Relaxed structures from a DFT study of the gas-phase abstraction Ta(N(CH3)2)5 + H → Ta(CH3NCH2)(N(CH3)2)4 + H2

They can include metastable forms and fragments. Learned potentials proposed many of the starting structures.

The reactants' complex (10 C, 31 H, 5 N and 1 Ta atoms, doublet), relaxed in ωB97X-D3(BJ):
47
pbc="F F F"
Ta -0.007 -0.23 0.127
C 1.706 -2.108 1.941
H 1.222 -1.492 2.707
H 2.804 -1.983 2.028
H 1.483 -3.17 2.163
N 1.231 -1.749 0.616
C 1.784 -2.661 -0.373
H 2.892 -2.628 -0.367
H 1.489 -3.708 -0.166
H 1.437 -2.4 -1.381
C 1.498 1.19 2.276
H 1.972 0.725 3.164
H 2.197 1.069 1.435
H 1.413 2.277 2.482
N 0.204 0.6 1.981
C -0.666 0.68 3.13
H -0.268 0.101 3.99
H -1.659 0.278 2.887
H -0.781 1.726 3.483
C -0.923 -0.924 -2.766
H -0.392 0.023 -2.934
H -0.479 -1.687 -3.439
H -1.975 -0.791 -3.094
N -0.825 -1.332 -1.38
C -1.504 -2.592 -1.157
H -1.121 -3.378 -1.84
H -2.597 -2.516 -1.33
H -1.352 -2.934 -0.124
C -1.713 2.533 0.56
H -2.197 3.331 -0.033
H -0.693 2.827 0.836
H -2.299 2.407 1.488
N -1.695 1.289 -0.169
C -2.954 0.991 -0.807
H -2.968 -0.055 -1.131
H -3.08 1.649 -1.688
H -3.802 1.182 -0.126
C 0.648 2.26 -1.789
H 1.129 3.172 -1.38
H -0.437 2.416 -1.789
H 0.971 2.176 -2.846
N 1.012 1.077 -1.041
C 2.433 0.798 -1.224
H 3.058 1.646 -0.879
H 2.672 0.624 -2.291
H 2.741 -0.093 -0.66
H -1.606 -0.62 0.909
